Calculated properties

CrO2F2 (P2_1/c, #14), Se-on-O substitution (Se_O) (site 1 of 2), on 1 of 16 sublattice sites by r2SCAN+rVV10 (remark: doubtful: a label or description may not fit the structure that was computed) => energy of substitution 2.47 eV
Mg9Si5 (P6_3/m, #176), Ca-on-Mg substitution (Ca_Mg) (4-fold site), on 1 of 18 sublattice sites by optPBE-vdW (remark: doubtful: it includes the strain energy of another functional's geometry) => energy of substitution -0.64 eV
B2 RhAl (Pm-3m), Sb substituting for Al, 1 in 16 by HSE06 => energy of substitution 3.42 eV
In2GaAl4P7 (Imm2, #44), Pb-on-In substitution (Pb_In), on 1 of 4 sublattice sites by r²SCAN => energy of substitution 1.88 eV
CuHfP2 (P4/nmm), Zn substituting for Cu, 1 in 8 by PET-OMat-S (machine-learned potential) => energy of substitution 0.76 eV
GaAl2N2As (P3m1, #156), Zn-on-Al substitution (Zn_Al) (site 3 of 4), on 1 of 16 sublattice sites by LDA (remark: doubtful: it includes the strain energy of another functional's geometry) => energy of substitution 0.98 eV
davemaoite (CaSiO3) (Pm-3m, #221), Sb-on-Ca substitution (Sb_Ca), on 1 of 8 sublattice sites by rMS-RPBEl (remark: doubtful: it includes the strain energy of another functional's geometry) => energy of substitution 8.82 eV
CaFeNiSi2 (I-4m2, #119), Mo-on-Fe substitution (Mo_Fe), on 1 of 5 sublattice sites by LDA (remark: doubtful: it includes the strain energy of another functional's geometry) => energy of substitution 1.03 eV
InGa2PAs2 (Cm, #8), Te-on-As substitution (Te_As) (next to 3 Ga and 1 In), on 1 of 12 sublattice sites by r²SCAN (remark: doubtful) => energy of substitution 1.12 eV
Fe13Ge3 (Pm-3m, #221), Zn-on-Ge substitution (Zn_Ge), on 1 of 6 sublattice sites by MACE-MPA-0 (machine-learned potential) => energy of substitution 0.64 eV
BGO (Bi4Ge3O12), As-on-Bi substitution (As_Bi), on 1 of 8 sublattice sites by MACE-MPA-0 (machine-learned potential) => energy of substitution 0.67 eV
Ir3ZnGa2 (P4/mmm), Ni substituting for Zn, 1 in 4 by r²SCAN => energy of substitution 0.92 eV
Ti3Ni4Ge2Si2 (C2/m, #12), Au-on-Ni substitution (Au_Ni), on 1 of 12 sublattice sites by GGA-PBEsol => energy of substitution 1.57 eV
rock-salt TaC (Fm-3m), Ru substituting for Ta, 1 in 16 by r²SCAN (remark: doubtful) => energy of substitution 3.56 eV
perovskite CaSnO3, Nb-on-Sn substitution (Nb_Sn), on 1 of 8 sublattice sites by r2SCAN+rVV10 (remark: doubtful: it includes the strain energy of another functional's geometry) => energy of substitution -2.25 eV
TaIrCu4 (F-43m, #216), Zn-on-Cu substitution (Zn_Cu), on 1 of 16 sublattice sites by r²SCAN => energy of substitution -0.22 eV
Zn2SiO4-V (Imma, #74), Ga-on-Zn substitution (Ga_Zn) (site 2 of 3), on 1 of 8 sublattice sites by r²SCAN => energy of substitution 1.77 eV
HfPd3Te7Se (P3m1, #156), Ni-on-Pd substitution (Ni_Pd) (site 3 of 3), on 1 of 9 sublattice sites by rVV10 => energy of substitution 0.26 eV
Pd5Si (Cmcm, #63), Sb-on-Si substitution (Sb_Si), on 1 of 6 sublattice sites by GGA-PBEsol => energy of substitution 1.41 eV
L12 Pt3Ag (Pm-3m, #221), Pd-on-Pt substitution (Pd_Pt), on 1 of 24 sublattice sites by HSE06 => energy of substitution -0.11 eV
La2SnI2 (R-3m, #166), Sr-on-La substitution (Sr_La), on 1 of 14 sublattice sites by rVV10 => energy of substitution 0.34 eV
BaTiO3 (C222_1, #20), Ni-on-Ti substitution (Ni_Ti) (site 1 of 2), on 1 of 6 sublattice sites by MS0 (remark: doubtful: it includes the strain energy of another functional's geometry) => energy of substitution 7.86 eV
Mg3Pb5S7Se (Cm, #8), Cl-on-S substitution (Cl_S) (site 7 of 7), on 1 of 21 sublattice sites by optPBE-vdW (remark: doubtful: it includes the strain energy of another functional's geometry) => energy of substitution -0.35 eV
Fe6CoNi5 (P4/mmm), Pt substituting for Co, 1 in 4 by GGA-PBEsol => energy of substitution -0.42 eV
GaB4P4Sb (I-4), C substituting for P, 1 in 16 by HSE06 (remark: doubtful: it includes the strain energy of another functional's geometry) => energy of substitution 2.79 eV
Ta2Si (I4/mcm, #140), Mo-on-Ta substitution (Mo_Ta), on 1 of 16 sublattice sites by GGA-PBEsol => energy of substitution 0.41 eV
VMo3Ge5Si3 (Pm, #6), Sn-on-Ge substitution (Sn_Ge) (site 1 of 5), on 1 of 10 sublattice sites by r2SCAN+SOC (remark: doubtful: it includes the strain energy of another functional's geometry) => energy of substitution 0.73 eV
CaAg3Ga2 (P6/mmm, #191), Si-on-Ga substitution (Si_Ga), on 1 of 12 sublattice sites by HSE06 => energy of substitution 0.67 eV
Na2BaMgP2O8 (P-3), N substituting for O (5-fold site), 1 in 24 by HSE06 (remark: doubtful: it includes the strain energy of another functional's geometry) => energy of substitution 5.53 eV
NpSi3 (P4/mmm), Hf substituting for Np, 1 in 8 by SevenNet-l3i5 (machine-learned potential) => energy of substitution 0.30 eV
NiAl3 (Pmmm, #47), Zn-on-Al substitution (Zn_Al) (next to 10 Al and 2 Ni), on 1 of 24 sublattice sites by GGA-PBEsol => energy of substitution -0.02 eV
4H(a)-TaSe2, Pt-on-Ta substitution (Pt_Ta) (site 1 of 3), on 1 of 16 sublattice sites by optB88-vdW (remark: doubtful: it includes the strain energy of another functional's geometry) => energy of substitution 1.85 eV